Within hybrid DFT (HSE06), a Ga DB (3 N back-bonds) with Mg on the Ga site, Si3N4 on polar GaN, near-interface (Si3N4/GaN interface 1, gallium-polar (0001) orientation of the GaN, 0.6 Å into the GaN) (remark: one site in one model; this method missed its lab check) is found to have an isotropic HFCC (29Si) of the atom with the largest spin population, charge state -1 of -630.3 MHz.
The ligand transfer F* + HI → I* + HF, which hands I to a top Al atom (originally bonded to 2 O and 2 F) on fluorinated α-Al2O3(0001) with 10.2 F/nm² (1.37 nm^2 surface supercell) was studied in transition-state theory on HSE06-D3(BJ)//r2SCAN+rVV10 (remark: r2SCAN+rVV10 missed its lab check on barriers; a lower path may exist; the starting site has a lower form), where its log10 of the rate per empty site in s⁻¹ for gas-phase reactant at 1 Torr crossing the barrier at 150 °C equals 1.6, its log10 of the rate per empty site in s⁻¹ for gas-phase reactant at 1 Torr crossing the barrier at 250 °C equals 1.7, its log10 of the rate per empty site in s⁻¹ for gas-phase reactant at 1 Torr crossing the barrier at 350 °C equals 1.9, its log10 k_ads→TS (s⁻¹) at 150 °C, adsorbed state as reactant equals 7.7, its log10 k_ads→TS (s⁻¹) at 250 °C, adsorbed state as reactant equals 8.6 and its log10 k_ads→TS (s⁻¹) at 350 °C, adsorbed state as reactant equals 9.2.
Within rev-vdW-DF2, the reaction AlH3(N(CH3)3)* → AlH2(N(CH3)3)* + H* on Al/Ir-terminated IrAl(110) precovered with 15.6 Ir per nm² (cell cross-section 1.02 nm^2) is found to have an Al-H bond length in the transition state (breaking bond) of 2.50 angstrom, a rigid-slab imaginary frequency at the first-order saddle point, given as a positive number of 224 1/cm, a net Bader charge on the adsorbate in the activated complex of 1.41 e and a ΔZPE‡ (forward) of -0.04 eV.
Within rev-vdW-DF2, H* on Ru(10-15) with 5.9 pre-adsorbed CO* per nm² (cell cross-section 1.69 nm^2) (remark: this method missed its lab check on clean surfaces) is found to have a ΔE_f (vs. H2(g)) of -0.61 eV.
Within hybrid DFT (HSE06), regular Si-Si bond + H, near the SiO2/Si0.75Ge0.25(001) interface (Si0.75Ge0.25 strained to Si) (1.6 Å deep in Si0.75Ge0.25, measured from interface 1) (remark: one site in one model; its depth differs with its charge; this method missed its lab check) is found to have a (+1/-1) charge transition level above the VBM of Si0.75Ge0.25 of 0.59 eV.
Within DFT (r2SCAN), an O atom (bonded to 3 Ga; 2.43 Å from the defect) at interstitial H (charge -1; as H on metal; nearest metals Ga at 1.6 Å, Ga at 2.3 Å, Ga at 2.4 Å, Ga at 2.8 Å and Ga at 3.0 Å) in amorphous In-Ga mixed oxide with a molar In-to-Ga ratio of 1:5 (remark: such values missed their lab check; a learned potential made the glass; usually not the lowest form at this charge) is found to have a C_Q (e²qQ/h) of ¹⁷O of 5.79 MHz and an EFG tensor asymmetry of 0.32.
Within DFT (r2SCAN), a pair made of a substitutional Pt atom and an interstitial C atom in Si (net magnetization 0 μB (q = 0), 1 μB (q = -1), metastable geometry for q = 0) (remark: the same atoms are lower as another defect; a lower electronic state was found; such energies were too low in their lab check) is found to have an E_em^vert (e⁻ capture, initial q = 0) of 0.21 eV, a Franck-Condon photoionization energy for electron release from charge -1 of 0.69 eV, an E_em for hole capture at q = -1 (vertical, if radiative) of 0.09 eV and an E_abs for hole photoemission to the valence band from q = 0 (vertical) of 0.56 eV.
Within DD-RSH-CAM, a Pd-on-Ga substitution in Ga1 Sb1 (remark: an unsure finite-size correction; may be too deep) is found to have a FWHM at 300 K of the luminescence from hole capture by a centre of charge -2 of 0.16 eV.
Within hybrid DFT (HSE06), Al on Ga's site next to F on N's site in wurtzite GaN (P63mc) (charge +1, spin 1/2, about Cs symmetry, nucleus: Ga with 3 N at 1.89 to 1.91 Å, 3.4 Å from the atom with the most spin, mean of 2 alike) (remark: this charge is never the stable one; the isotropic part lacks core polarization) is found to have a ⁶⁹Ga isotropic hyperfine coupling of 104 MHz and a b(⁶⁹Ga) (axial hf term, A∥ = a + 2b) of 14.1 MHz.
A pair made of a C-on-O substitution and a Ti-on-Zr substitution in monoclinic ZrO2 (P21/c, #14) (charge -1, spin 1/2, on the O site with 4 Zr at a mean 2.21 Å, about C1 symmetry, nucleus: O with 3 Zr at 2.05 to 2.17 Å, 2.98 Å from the atom with the most spin) was studied in hybrid DFT (HSE06) (remark: this charge is never the stable one), where its ¹⁷O HFC principal value A_ii (lowest in magnitude) equals -3.40 MHz, its intermediate-magnitude principal value of the ¹⁷O hyperfine tensor equals -3.50 MHz, its largest-magnitude principal value of the ¹⁷O hyperfine tensor equals -13.6 MHz and its core-polarisation term of the isotropic ¹⁷O HFCC equals 2.58 MHz.
the reaction SiHCl3* → SiCl3* + H* on Co/Si-terminated CoSi(100) precovered with 3.4 CH2CHCH2 per nm² (1.17 nm² cell) was studied in optB88-vdW//rev-vdW-DF2 (remark: the same calculation in rev-vdW-DF2 missed its lab check on clean surfaces' barriers; the layer rearranges into a higher form than its reference, and a lower one may exist; the clean surface's value is doubtful), where its E_TS(covered) − E_TS(clean), both relative to the gas phase equals 0.30 eV.
S on O's site next to interstitial Li in alpha-quartz SiO2 (P3221) (net spin 0 μB at charge +1 and 1 μB at charge 0) was studied in hybrid DFT (HSE06) (remark: one charge is never the lowest (negative U); the pair isn't bound at some charges), where its ε(+1/0) − E_v equals 6.88 eV and its E_c − ε(+1/0) equals 0.95 eV.
interstitial N2 in a-InGaZnO with In:Ga:Zn = 2:1:2 (averaged over void-adjacent sites) was studied in HSE06 + transition-state theory with r2SCAN prefactors (remark: a learned potential made the glass; not checked against measurements; a lower hop is often missed; one hop doesn't show how mobile it is), where its decimal logarithm of the lowest-barrier N2 hopping rate per second at 100 °C, charge 0 equals -4.1, its decimal logarithm of the lowest-barrier N2 hopping rate per second at 250 °C, charge 0 equals 0.5 and its decimal logarithm of the lowest-barrier N2 hopping rate per second at 400 °C, charge 0 equals 3.1.
Within LAK on r2SCAN geometries, an O atom (bonded to 2 In and 2 Zn at 1.97 to 2.27 Å) in amorphous In-Zn mixed oxide with a molar In-to-Zn ratio of 1:3 (pristine, quenched model 5) (remark: such values missed their lab check; a learned potential made the glass) is found to have a C_Q (e²qQ/h) of ¹⁷O of -2.45 MHz.
Cl on O's site in amorphous In-Ga-Zn oxide (In:Ga:Zn = 3:1:1) (at an O site originally bonded to Ga at 1.87 Å, In at 2.18 Å, In at 2.25 Å, In at 2.30 Å) was studied in HISS (remark: a learned potential made the glass; not checked against measurements; one site in one model), where its Fermi level, counted upwards from the conduction band minimum, at which the ion takes two electrons and parts into a neutral O vacancy and a distant ion (charge +1) equals 0.06 eV.
Within RPBE on rescaled rev-vdW-DF2 geometries, H-doped stepped Mo(321) (one dopant atom on the Mo site 0.7 Å below the surface) (vacancy formation included, H at the side of the vacancy) (remark: the same calculation in rev-vdW-DF2 missed its lab check on pure metals; metastable, as the impurity lies lower away from the site) is found to have a substitutional formation energy of H on the Mo site relative to ½ H2(g) and bulk Mo of 0.86 eV and a segregation energy ΔE_seg referenced to a like site 4.0 Å beneath the surface (negative values favour this site) of -1.67 eV.
Within PBEsol ΔSCF on HSE06 geometries, an added N atom (bonded to 1 Ga at 1.87 Å, 2 In at 2.09 to 2.11 Å and 1 Zn at 2.18 Å; 1.3 Å into the amorphous InGaZnO4 from the interface) at an O vacancy with added N (charge -1; 1.3 Å into the amorphous InGaZnO4 from the interface) in a stack of amorphous SiO2 on amorphous InGaZnO4 (remark: atoms' shifts narrowly missed their lab check; one small model of the interface) is found to have a N 1s core-level binding energy referenced to the a-InGaZnO4 VBM (calibrated against one experimental line) of 394.76 eV.
Within r2SCAN-D4/SMD//B3LYP-D4, the breaking of the Si-O bond in a cluster model of SiO2, SiF3-OSiH3, by H3PO4 with H3O⁺ participation in the aqueous phase (reactants plus 3 explicit H2O, preformed etchant complex conc. 1 M, associative mechanism) (remark: this method missed its lab check; rough, as its top isn't a saddle) is found to have a ΔG‡(25 °C, largest rise from reactants or any earlier minimum) of 56.7 kJ/mol and a common logarithm of the transition-state theory (TST) rate per bond per second with 1 molar pre-associated etchant at 25 °C of 2.9.
Within ωB97M-V//ωB97X-D3(BJ), the protolysis RuOF4 + HN(CH3)2 → RuO(N(CH3)2)F3 + HF (gas phase) is found to have a κ_Eckart (highest TS, 100 °C) of 1, a κ_Eckart (highest TS, 200 °C) of 1, a κ_Eckart (highest TS, 300 °C) of 1 and a κ_Eckart (highest TS, 400 °C) of 1.
Vanadium diffusion by exchange with a vacancy in Al1 Os1 (Pm-3m, #221) (Al sublattice, paired with V_Al, rich limits at the elemental references or the onset of spontaneous vacancy formation, other compounds not considered) was studied in DFT (r2SCAN) (remark: this method missed its lab check; a lower, disordered structure isn't counted; diffusion in real samples may be far faster), where its activation energy of diffusion with equilibrium vacancies, Os-rich equals 7.12 eV and its activation energy of diffusion with equilibrium vacancies, Al-rich equals 8.01 eV.
interstitial oxygen in amorphous gallium zinc oxide (Ga:Zn = 1:2) (at a site where it rests at charge 0 as a peroxide ion, with O bonded to Ga at 1.97 Å, Zn at 2.29 Å, and O bonded to Zn at 2.05 Å, Ga at 2.11 Å, Zn at 2.21 Å) was studied in hybrid DFT (HSE06) (remark: a learned potential made the glass; not checked against measurements, and a related check on crystals missed; the RPA puts such levels lower in energy; one site in one model), where its E_c − ε(0/-2) equals 1.11 eV.
Within DFT (r2SCAN), a Zn atom (bonded to 4 O; to 5 O without the defect; 3.90 Å from the defect) at interstitial H (charge -1; as H on metal; nearest metals Zn at 1.7 Å, Zn at 1.7 Å, Zn at 2.6 Å, In at 2.6 Å and In at 3.3 Å) in amorphous In-Zn oxide (In:Zn = 1:5) (remark: not checked against measurements; a learned potential made the glass; usually not the lowest form at this charge; without the cell's charged background, about 0.2 eV higher per unit of positive charge; with the core hole its sign may differ) is found to have an initial-state Zn 1s core-level binding energy shift relative to the Zn average in the defect-free film of -0.42 eV and an initial-state Zn 1s core-level binding energy shift relative to the same atom in the defect-free structure of 0.08 eV.
thermal ALD of Ni2Al3 on Al-terminated Ni2Al3(10-11) from Ni(dmap)2, then AlI3, then H2 (doses: 10 Pa for 2 s then 100 Pa for 10 s then 100 Pa for 10 s, with 5 s purges, dmap: 1-dimethylamino-2-propoxide) was studied in a mean-field microkinetic model on optB88-vdW//rev-vdW-DF2 (worse than guessing on published processes) (remark: this model missed its lab check; growth from the precursor alone may be false; the precursor already loosens a ligand as it lands; the model has no sink for the precursor's carbon, so any that stays limits growth; saturation is unsure, as dense layers rebuild the surface; self-limited growth, off the film's composition; not yet steady), where its net Al GPC at 300 °C equals 0.00 atoms/nm² and its net Ni GPC at 300 °C equals 5.3 atoms/nm².
Within rev-vdW-DF2 on r2SCAN+rVV10 geometries, lone cesium atom on a free-standing one-layer 1T-TiS2 membrane with two S vacancies, one in each face and as near each other as possible (remark: the same calculation in r2SCAN+rVV10 missed its lab check; the empty opening is metastable) is found to have an E_sheet + E_free atom − E_sheet+atom at the most stable site of 3.14 eV, an energy of the transition state for crossing the sheet, with the free atom as zero of -0.04 eV, an energy of the lowest-energy site referenced to the adatom on the pristine sheet of 0.26 eV and a transition-state energy of through-layer migration, adatom on the pristine layer as reference of 3.36 eV.